Q: What does MACE-MPA-0 (machine-learned potential) give for As2 Ga5 P1 Sb2 (Cm)?
A: The θ_D from the mean sound velocity is 275.6 K.

Task: estimate the r²SCAN+SOC result for intermetallic CeAgCd2 (Fm-3m).
Answer: magnetic moment 0.27 Bohr magnetons per atom

Task: estimate the r²SCAN result for intermetallic TaTiCo4Al10 (C2/m).
Answer: density ρ 5.507 g/cm³, average nearest-neighbour interatomic distance 2.649 Å, unit-cell edge length a 9.040 Å, cell length b 11.15 Å, lattice parameter c 5.394 Å and angle β between the conventional lattice vectors a and c 125.4 deg

Task: estimate the WC result for the (110) At1 K1 surface (Fm-3m) (12.7 Å slab) (remark: doubtful: it includes the strain energy of another functional's geometry).
Answer: surface energy γ 0.16 J/m²

Task: estimate the HSEsol result for a (110)-oriented surface of gallium niobium oxide GaNbO4 (I4_1md) (9.3 Å slab).
Answer: E_vac − E_VBM 9.07 eV

Q: What does MACE-MPA-0 (machine-learned potential) give for Ge substituting for In in Nb2Ir2In (P4/mbm) (1 in 6)?
A: The substitution energy is 0.17 eV.

Q: What does PBEsol give for a neutral Cd-on-Zn antisite (site 1 of 2) in CdHgZnS3 (Pmm2) (24-atom cell, from the pure elements)?
A: The energy of formation is 0.41 eV.

Q: What does rVV10 give for an isolated sheet of hafnium zirconium vanadium sulfide HfZrVS6 (Cm) (1L nanosheet)?
A: The magnetic moment is 0.11 Bohr magnetons per atom.

Task: estimate the r²SCAN result for the (11-20) As2 In5 N2 P1 surface (R3m) (7.9 Å slab).
Answer: average nearest-neighbour interatomic distance 2.348 Å, height difference between the highest and lowest nuclei in the film 7.298 Å and minimum atomic pair distance r_min 2.079 Å

Q: What does HSE06 give for C3 Hf5 N4 Zr2 (Cm)?
A: The near-Fermi-level density of states (DOS, window half-width ≈ 0.4 eV) is 0.199 states/eV per atom.

Q: What does r²SCAN+SOC give for Ge substituting for C in YbNi2B2C (I4/mmm) (1 in 5)?
A: The near-Fermi-level density of states (DOS, window half-width ≈ 0.4 eV) is 1.558 states/eV per atom.

Q: What does r²SCAN give for a (10-10)-oriented surface of scandium gallium oxide Sc3GaO (P6_3/mmc) (15.8 Å slab)?
A: The average nearest-neighbour interatomic distance is 2.358 Å, the height difference between the highest and lowest nuclei in the film is 14.23 Å and the minimum atomic pair distance r_min is 2.187 Å.

Task: estimate the PET-MAD-S 1.6 (machine-learned potential) result for intermetallic CuZn8 (I4/mmm) (remark: without LO-TO splitting).
Answer: top zone-centre optical mode 172 1/cm

Q: What does PBEsol+DMFT give for kotulskite (PdTe) (P6_3/mmc)?
A: The maximum dynamically screened moment of a d shell in the paramagnetic state is 0.034 μ_B, the largest instantaneous d-shell magnetic moment is 0.747 μ_B and the mass enhancement factor is 1.032.

Q: What does r²SCAN give for a neutral vacant silver site (Va(Ag)) in intermetallic TiAg2Al9 (P4/mmm) (48-atom host supercell)?
A: The near-Fermi-level density of states (DOS, window half-width ≈ 0.4 eV) is 0.388 states/eV per atom.

Task: estimate the HSE06 result for a (100)-oriented surface of cerium sulfide CeS2 (P4/nmm) (12.0 Å slab).
Answer: computed bandgap 0.85 eV